Simulation summary

tetragonal HgCs₂F₅ [P4/mmm, #123], In_Hg defect, 1 in 4 / optB88-vdW / density of states within about 0.4 eV of the Fermi level 0.315 states/eV per atom
trigonal V₂Zr₄C₃N₃ [P3m1, #156], v_N⁰ defect (next to 6 V), 36-atom cell / LAK / density of states within about 0.4 eV of the Fermi level 0.321 states/eV per atom / spin polarisation near the Fermi level 21.43 % / net spin moment of the cell 4.97 μB / largest spin moment on one atom 1.728 μB
orthorhombic Pt₇Co₂ [Fmmm, #69] / GGA-PBEsol / density of states within about 0.4 eV of the Fermi level 1.115 states/eV per atom / spin polarisation near the Fermi level -36.21 % / largest spin moment on one atom 2.073 μB
antiperovskite AlSm₃C, V_C⁰ defect, 40-atom cell / HSE / density of states within about 0.4 eV of the Fermi level 0.631 states/eV per atom / spin polarisation near the Fermi level 6.40 % / net spin moment of the cell 130.9 μB / largest spin moment on one atom 5.625 μB
L12 Pd₃V / HSE03 (remark: not the ground state) / density of states within about 0.4 eV of the Fermi level 0.843 states/eV per atom / spin polarisation near the Fermi level 36.64 % / largest spin moment on one atom 2.163 μB
cubic ReCdBa₂O₆ [Fm-3m, #225], Sr_Ba defect, 1 in 8 / r2SCAN+D3(BJ)-ATM / density of states within about 0.4 eV of the Fermi level 0.352 states/eV per atom / spin polarisation near the Fermi level 92.30 % / net spin moment of the cell 4 μB / largest spin moment on one atom 0.550 μB
tetragonal AlCu₂CaS₄ [I-42m, #121], S_Al⁰ defect, 32-atom cell / HSE / density of states within about 0.4 eV of the Fermi level 0.220 states/eV per atom
GaAl4Se7 [Pmn21], neutral Al vacancy (site 1 of 2), 24-atom cell / HISS (remark: doubtful: the average over energy may be far from the value at the Fermi level itself, and can even change the other way) / density of states within about 0.4 eV of the Fermi level 0.118 states/eV per atom